Relaxed structures from a DFT study of one Sc atom on free-standing monolayer 1T-PtS2 with one S vacancy in the upper face

They can include metastable forms and reference structures, such as a clean host or a free molecule. Learned potentials proposed many of the starting structures, and made any amorphous part.

A slab (Pt16S31Sc, net moment 1 μB), relaxed in r2SCAN+rVV10:
48
Lattice="14.0943 0 0 -7.0471 12.206 0 0 0 16" pbc="T T F"
S 3.711 2.11 6.626
S 10.374 2.11 6.625
S 7.042 7.84 6.604
S 7.042 2.005 6.735
S -0.004 8.108 6.742
S -0.005 1.981 6.791
S 1.758 5.05 6.753
S -1.767 5.05 6.752
S 5.279 5.067 6.753
S 8.805 5.068 6.752
S -3.536 8.107 6.757
S 3.527 8.107 6.757
S -5.306 11.185 6.778
S -1.77 11.16 6.751
S 1.761 11.159 6.751
S 5.297 11.186 6.779
Pt 1.791 1.013 7.993
Pt 5.287 0.993 7.994
Pt 8.798 0.994 7.993
Pt 12.292 1.015 7.992
Pt -0.005 4.041 8.002
Pt 3.535 4.038 7.989
Pt 7.042 4.04 7.982
Pt 10.55 4.038 7.988
Pt -1.766 7.089 7.996
Pt 1.758 7.089 7.996
Pt 5.281 7.072 8.004
Pt 8.804 7.072 8.004
Pt -3.528 10.142 7.998
Pt -0.004 10.14 7.995
Pt 3.52 10.142 7.999
Pt 7.044 10.112 7.965
S 5.29 3.025 9.242
S 8.796 3.025 9.241
S -0.005 6.076 9.243
S 7.043 6.059 9.248
S -1.766 9.122 9.241
S 1.757 9.122 9.241
S 5.298 9.131 9.236
S 8.789 9.13 9.235
S -3.528 12.181 9.248
S 3.519 12.181 9.249
S 1.752 3.015 9.259
S 12.333 3.016 9.259
S 3.499 6.07 9.27
S 10.586 6.069 9.269
S -0.004 12.167 9.259
Sc 7.041 12.118 9.396

A slab (Pt16S31Sc, net moment 1 μB), relaxed in r2SCAN+rVV10:
48
Lattice="14.0943 0 0 -7.0471 12.206 0 0 0 16" pbc="T T F"
Sc 12.181 2.708 6.361
S 9.872 2.327 6.488
S -1.755 5.129 6.795
S 0.243 1.897 6.953
S 6.895 2.049 7.044
S 3.732 2.108 7.011
S 1.822 5.087 6.997
S 8.664 5.204 6.98
S 7.057 8.001 7.008
S -0.001 8.149 7.013
S 3.533 8.137 7.032
S 5.367 11.143 7.004
S 1.732 11.189 6.992
S 5.259 5.102 7.057
S -3.541 8.149 7.071
S -1.77 11.202 7.107
S -5.246 11.176 7.156
Pt 10.465 4.101 8.081
Pt 12.512 0.886 8.236
Pt 8.762 1.044 8.175
Pt 0.044 4.043 8.15
Pt 3.537 10.19 8.226
Pt 3.524 4.066 8.316
Pt 6.996 4.095 8.286
Pt -1.756 7.115 8.26
Pt 1.772 7.12 8.258
Pt 5.281 7.145 8.306
Pt 8.791 7.14 8.332
Pt 0.015 10.165 8.293
Pt 7.081 10.183 8.292
Pt 1.821 0.948 8.356
Pt 5.279 1.006 8.391
Pt -3.502 10.151 8.366
S 10.668 0.081 9.342
S 12.318 2.976 9.282
S 8.82 3.083 9.417
S 1.721 3.037 9.508
S 0.005 6.031 9.452
S 10.596 6.033 9.494
S -1.714 9.072 9.548
S 1.792 9.156 9.505
S 5.293 9.215 9.512
S 5.278 3.073 9.595
S 3.499 6.127 9.552
S 7.027 6.117 9.565
S -5.296 9.173 9.599
S -3.534 12.171 9.639
S 0.08 12.188 9.565

A slab (Pt16S31Sc, net moment 1 μB), relaxed in r2SCAN+rVV10:
48
Lattice="14.0943 0 0 -7.0471 12.206 0 0 0 16" pbc="T T F"
Sc 12.079 1.164 6.234
S 10.071 2.323 6.749
S 6.962 2.044 7.208
S 3.706 2.127 7.16
S -1.753 5.095 7.201
S 5.264 5.099 7.236
S 8.758 5.155 7.208
S 7.059 7.933 7.16
S -0.007 8.141 7.25
S 1.758 11.177 7.201
S 0.05 2.006 7.273
S 1.761 5.085 7.259
S -3.523 8.137 7.272
S 3.524 8.138 7.259
S -5.27 11.18 7.299
S -1.761 11.189 7.272
S 5.335 11.16 7.273
Pt 8.788 1.038 8.385
Pt 10.542 4.076 8.385
Pt 1.779 0.963 8.488
Pt 5.279 1.019 8.518
Pt -0.008 4.069 8.485
Pt 3.519 4.064 8.501
Pt 7.023 4.083 8.46
Pt -1.758 7.113 8.496
Pt 1.762 7.12 8.502
Pt 5.287 7.126 8.501
Pt 8.804 7.125 8.518
Pt -3.506 10.162 8.529
Pt 0.008 10.172 8.496
Pt 3.519 10.179 8.485
Pt 7.102 10.183 8.487
Pt 12.472 0.937 8.683
S 8.808 3.052 9.645
S 7.112 0.016 9.726
S 10.591 0.049 9.694
S 1.75 3.005 9.732
S 12.3 3.01 9.694
S 5.286 3.065 9.741
S 10.59 6.039 9.726
S 0.003 6.067 9.729
S 7.036 6.096 9.741
S 1.795 9.17 9.729
S 5.32 9.188 9.732
S 3.493 0.006 9.751
S 3.51 6.111 9.766
S -1.731 9.137 9.763
S 8.788 9.178 9.751

A slab (Pt16S31Sc, net moment 1 μB), relaxed in r2SCAN+rVV10:
48
Lattice="14.0943 0 0 -7.0471 12.206 0 0 0 16" pbc="T T F"
Sc 14.09 0.003 6.144
S -0.004 2.113 7.138
S 3.736 2.159 7.145
S 10.354 2.159 7.146
S 7.046 7.892 7.145
S -5.224 11.153 7.132
S 5.215 11.154 7.138
S 7.045 2.033 7.304
S -1.762 5.112 7.328
S 1.757 5.112 7.329
S 5.281 5.089 7.303
S 8.809 5.089 7.304
S -3.502 8.129 7.332
S -0.002 8.138 7.332
S 3.499 8.129 7.329
S -1.744 11.173 7.332
S 1.739 11.176 7.328
Pt 1.739 1.006 8.352
Pt 12.35 1.007 8.355
Pt 7.046 10.197 8.352
Pt 5.28 1.026 8.54
Pt 8.81 1.026 8.54
Pt 3.527 4.063 8.54
Pt 7.045 4.07 8.545
Pt 10.563 4.063 8.54
Pt 5.292 7.12 8.54
Pt 8.798 7.12 8.541
Pt -0.002 4.101 8.582
Pt -1.762 7.121 8.587
Pt 1.759 7.122 8.587
Pt -3.499 10.157 8.586
Pt -0.001 10.171 8.587
Pt 3.495 10.157 8.582
S 3.42 0.056 9.713
S 10.668 0.054 9.714
S 1.756 2.938 9.712
S 12.334 2.94 9.714
S 5.381 9.216 9.712
S 8.709 9.216 9.713
S 7.045 0.006 9.826
S 5.281 3.052 9.788
S 8.808 3.052 9.788
S 3.526 6.101 9.825
S 7.045 6.106 9.788
S 10.564 6.102 9.826
S -0.002 6.128 9.851
S -1.734 9.138 9.856
S 1.74 9.144 9.851

A slab (Pt16S31Sc, net moment 1 μB), relaxed in r2SCAN+rVV10:
48
Lattice="14.0943 0 0 -7.0471 12.206 0 0 0 16" pbc="T T F"
S 3.697 2.138 6.629
S 10.345 2.163 6.606
S 7.043 7.894 6.613
S 7.059 2.033 6.741
S 1.759 5.084 6.747
S 5.289 5.097 6.735
S 0 8.139 6.74
S -1.767 11.191 6.747
S 0.016 2.01 6.783
S -1.767 5.08 6.755
S 8.818 5.09 6.756
S -3.532 8.139 6.754
S 3.527 8.14 6.752
S -5.302 11.213 6.787
S 1.764 11.196 6.753
S 5.311 11.2 6.775
Pt 1.809 1.043 7.994
Pt 5.29 1.031 7.982
Pt 8.795 1.025 8.002
Pt 12.306 1.037 7.97
Pt -0.001 4.071 7.998
Pt 3.534 4.069 7.983
Pt 7.048 4.071 7.979
Pt 10.552 4.077 7.999
Pt -1.763 7.121 7.995
Pt 1.76 7.121 7.993
Pt 5.285 7.111 7.999
Pt 8.803 7.105 7.995
Pt 7.051 10.14 7.981
Pt -3.523 10.172 8
Pt -0.002 10.173 7.993
Pt 3.524 10.173 7.996
S 10.578 0.013 9.234
S 12.333 3.037 9.242
S 5.292 3.058 9.235
S 8.796 3.059 9.245
S -0.002 6.106 9.24
S 7.045 6.093 9.243
S -1.761 9.154 9.24
S 1.759 9.155 9.239
S 5.295 9.154 9.238
S 8.799 9.165 9.249
S 3.522 0 9.258
S 1.762 3.053 9.255
S -3.51 6.117 9.273
S 3.509 6.1 9.258
S -0.015 12.196 9.261
Sc 6.995 12.198 9.394

A slab (Pt16S31Sc, net moment 1 μB), relaxed in r2SCAN+rVV10:
48
Lattice="14.0943 0 0 -7.0471 12.206 0 0 0 16" pbc="T T F"
S 0.192 2.153 6.209
S 5.279 10.97 6.213
S -5.26 11.175 6.348
S 3.613 2.078 6.401
S 10.445 2.107 6.396
S 7.055 8.042 6.402
S -3.507 8.114 6.442
S -1.733 11.188 6.442
S 7.083 2.029 6.496
S -1.77 5.081 6.477
S 1.764 5.068 6.451
S 5.301 5.078 6.467
S 8.832 5.059 6.496
S 0.01 8.133 6.457
S 3.541 8.147 6.452
S 1.762 11.2 6.479
Sc 12.465 0.947 7.319
Pt 1.754 0.959 7.552
Pt -3.516 10.168 7.647
Pt 7.095 10.211 7.553
Pt 5.28 1.012 7.703
Pt 0.012 4.046 7.692
Pt 3.52 4.043 7.705
Pt 7.052 4.067 7.732
Pt -1.752 7.118 7.712
Pt 1.782 7.11 7.69
Pt 5.307 7.139 7.705
Pt 8.812 7.129 7.702
Pt 0.007 10.165 7.713
Pt 3.549 10.174 7.694
Pt 8.801 1.003 7.772
Pt 10.58 4.083 7.771
S 1.746 2.956 8.9
S -5.319 9.227 8.87
S -1.766 9.157 8.948
S 5.361 9.218 8.901
S -3.602 12.2 8.87
S 5.277 3.042 8.962
S 8.813 3.05 9.008
S -3.524 6.135 8.977
S 0.023 6.084 8.95
S 3.534 6.099 8.95
S 7.052 6.117 8.962
S 1.789 9.145 8.951
S -0.028 12.192 8.977
S -1.714 3.341 9.186
S 3.295 12.02 9.189
Pt 11.924 1.253 9.791

A slab (Pt16S31Sc, net moment 1 μB), relaxed in r2SCAN+rVV10:
48
Lattice="14.0943 0 0 -7.0471 12.206 0 0 0 16" pbc="T T F"
S 10.109 2.3 6.514
S 0.247 2.186 6.598
S 5.278 10.904 6.603
S -1.795 5.114 6.885
S 1.758 5.122 6.926
S 3.491 8.124 6.926
S 1.722 11.205 6.888
S 3.56 2.033 6.98
S 6.972 2.026 7.005
S 5.272 5.093 6.968
S 8.776 5.156 7.002
S 7.066 8.106 6.978
S -3.565 8.16 7.003
S -0.032 8.157 6.953
S -5.328 11.212 6.954
S -1.801 11.214 7.003
Sc 12.138 1.137 7.288
Pt 1.672 1.027 8.136
Pt 8.813 1.047 8.118
Pt -0.016 4.059 8.086
Pt 10.546 4.052 8.116
Pt 3.526 10.191 8.089
Pt 6.994 10.243 8.138
Pt 3.491 4.07 8.202
Pt 7.019 4.085 8.222
Pt -1.784 7.124 8.196
Pt 1.741 7.132 8.192
Pt 5.268 7.147 8.202
Pt -3.573 10.2 8.227
Pt -0.014 10.189 8.197
Pt 5.251 1.018 8.284
Pt 8.791 7.15 8.283
S 10.767 0.005 9.324
Pt 13.356 0.42 9.307
S 12.422 2.885 9.321
S 1.686 3.044 9.385
S 8.823 3.045 9.408
S -0.031 6.059 9.413
S 3.497 6.118 9.436
S 1.785 9.204 9.414
S 5.255 9.222 9.386
S 3.392 0.026 9.475
S 7.115 0.009 9.463
S 5.253 3.079 9.486
S 10.597 6.041 9.461
S 7.007 6.117 9.485
S -1.777 9.164 9.462
S 8.721 9.254 9.475

A slab (Pt16S31Sc, net moment 1 μB), relaxed in r2SCAN+rVV10:
48
Lattice="14.0943 0 0 -7.0471 12.206 0 0 0 16" pbc="T T F"
Pt 7.262 9.914 6.466
S 6.952 7.696 6.651
S -5.115 11.431 6.683
S 5.276 11.24 6.794
S 0.003 2.11 6.889
S -1.787 5.119 6.941
S -3.573 8.169 6.92
S -0.007 8.164 6.949
S 7.046 2.005 7.006
S 10.54 2.047 6.952
S 3.557 2.078 6.985
S 1.768 5.114 6.981
S 5.247 5.057 7.009
S 8.798 5.069 6.973
S 3.53 8.136 6.963
S -1.782 11.218 6.962
S 1.803 11.198 6.969
Pt 12.464 1.03 8.129
Pt 1.648 1.069 8.147
Pt 8.855 1.009 8.241
Pt 7.038 4.047 8.231
Pt -0.02 4.114 8.184
Pt 10.57 4.069 8.207
Pt 5.267 7.085 8.211
Pt 8.763 7.116 8.164
Pt -1.793 7.158 8.183
Pt 1.752 7.151 8.217
Pt -3.579 10.216 8.155
Pt 0 10.197 8.195
Pt 3.586 10.179 8.183
Pt 5.249 1.021 8.251
Pt 3.494 4.07 8.267
Sc 7.059 10.701 8.781
S 3.409 0.019 9.443
S 10.701 0.005 9.431
S -1.732 3.021 9.412
S -0.034 6.147 9.446
S 10.548 6.135 9.435
S -1.811 9.199 9.414
S 1.782 9.198 9.438
S 7.052 0.002 9.472
S 1.674 3.032 9.463
S 5.27 3.05 9.505
S 8.823 3.05 9.474
S 3.489 6.131 9.506
S 7.04 6.094 9.451
S -5.224 9.116 9.517
S 5.242 9.106 9.534

A slab (Pt16S31Sc, net moment 1 μB), relaxed in r2SCAN+rVV10:
48
Lattice="14.0943 0 0 -7.0471 12.206 0 0 0 16" pbc="T T F"
S 5.65 11.43 6.294
S 0.055 2.065 6.62
S 3.479 7.876 6.561
S 1.791 5.066 6.714
S -5.237 11.191 6.662
S 1.589 11.27 6.652
S 3.586 2.029 6.762
S 7.084 2.03 6.841
S 10.565 2.046 6.771
S -1.779 5.085 6.756
S 5.322 5.075 6.801
S 8.802 5.085 6.825
S -3.542 8.129 6.778
S -0.024 8.122 6.796
S 7.033 8.125 6.752
S -1.734 11.179 6.791
Sc 3.769 10.222 7.282
Pt 12.458 1.02 7.826
Pt 7.047 10.276 7.813
Pt 1.731 0.993 7.867
Pt 0.012 4.052 7.943
Pt 5.29 1.002 8.049
Pt 3.529 4.042 8.007
Pt 10.588 4.048 8.038
Pt -1.786 7.106 8.03
Pt 1.729 7.066 8.012
Pt 5.266 7.152 8.003
Pt 8.778 7.151 8.035
Pt -3.54 10.176 7.992
Pt 8.872 1.004 8.062
Pt 7.056 4.071 8.084
Pt -0.003 10.135 8.067
S 3.447 -0.001 9.223
S -1.692 2.965 9.199
S 1.73 2.985 9.187
S 3.52 6.09 9.24
S 8.708 9.255 9.206
S 5.277 3.04 9.302
S 8.841 3.033 9.317
S -0.013 6.053 9.25
S 10.544 6.099 9.278
S 7.008 6.153 9.295
S -1.796 9.147 9.282
S 5.346 9.249 9.267
S 0.037 12.187 9.299
S 10.797 0.266 9.411
S 1.45 8.867 9.56
Pt 3.214 10.27 9.706

A slab (Pt16S31Sc, net moment 1 μB), relaxed in r2SCAN+rVV10:
48
Lattice="14.0943 0 0 -7.0471 12.206 0 0 0 16" pbc="T T F"
S 7.021 7.672 6.53
S 5.116 11.234 6.664
S 3.489 8.085 6.848
S 0.013 2.03 6.863
S 7.052 1.993 6.876
S 10.544 2.041 6.874
S 3.579 2.079 6.863
S 5.268 5.024 6.871
S 8.833 5.016 6.884
S -1.779 5.056 6.904
S 1.754 5.066 6.898
S -3.551 8.122 6.874
S -0.026 8.106 6.883
S -5.311 11.233 6.929
S -1.798 11.172 6.878
S 1.749 11.156 6.862
Sc 6.843 9.727 7.815
Pt 12.348 0.967 8.038
Pt 5.28 0.999 8.129
Pt 8.821 0.979 8.122
Pt 1.8 1.065 8.078
Pt -0.009 4.047 8.136
Pt 7.048 4.021 8.117
Pt -1.79 7.102 8.133
Pt 1.74 7.099 8.134
Pt 5.265 7.06 8.084
Pt 8.78 7.069 8.085
Pt -0.023 10.149 8.116
Pt 3.506 10.13 8.079
Pt -3.575 10.16 8.125
Pt 10.574 4.032 8.167
Pt 3.52 4.065 8.159
S 7.03 6.061 9.346
Pt 7.134 11.831 9.282
S 3.573 12.156 9.321
S 3.496 -0.001 9.374
S 1.747 3.027 9.382
S 5.291 3.029 9.388
S 8.802 3.006 9.388
S 12.361 2.958 9.372
S -0.026 6.088 9.39
S 3.522 6.114 9.388
S 10.529 6.108 9.385
S -1.804 9.147 9.36
S 1.751 9.143 9.362
S 8.796 9.115 9.418
S -0.002 12.173 9.366
S 5.151 9.063 9.47

A slab (Pt16S31Sc, net moment 1 μB), relaxed in r2SCAN+rVV10:
48
Lattice="14.0943 0 0 -7.0471 12.206 0 0 0 16" pbc="T T F"
Sc 5.465 9.305 6.428
S 7.044 7.466 6.472
S 5.785 11.661 6.521
S 3.366 8.066 6.821
S -5.165 11.323 6.902
S 7.026 2.01 7.029
S 3.576 2.091 7.031
S 10.471 2.113 6.973
S 0.052 2.157 7.015
S 5.222 4.936 6.978
S 8.822 4.981 6.986
S -3.528 8.139 6.954
S -0.057 8.126 7.038
S -1.76 11.209 7.019
S 1.682 11.193 6.989
S -1.789 5.085 7.054
S 1.732 5.076 7.062
Pt 12.389 1.109 8.1
Pt 5.259 7.028 8.054
Pt 8.764 7.096 8.113
Pt 3.443 10.172 8.126
Pt 7.168 10.454 8.054
Pt 1.74 1.073 8.209
Pt -3.539 10.189 8.205
Pt 5.254 1.011 8.295
Pt 8.816 1.008 8.254
Pt 7.029 4.026 8.252
Pt -0.025 4.103 8.327
Pt 3.492 4.055 8.32
Pt 10.55 4.062 8.303
Pt -1.815 7.132 8.278
Pt 1.693 7.115 8.292
Pt -0.041 10.167 8.282
S 5.391 9.259 9.104
S 8.676 9.207 9.295
S 3.633 12.156 9.322
S 6.986 6.123 9.373
S 8.789 3.031 9.527
S 12.325 2.996 9.532
S 3.54 6.164 9.496
S 10.473 6.168 9.496
S -1.823 9.157 9.527
S -3.599 12.195 9.494
S -0.002 12.197 9.522
S 1.706 3.037 9.573
S 5.273 3.043 9.551
S -0.036 6.162 9.569
S 1.652 9.112 9.562
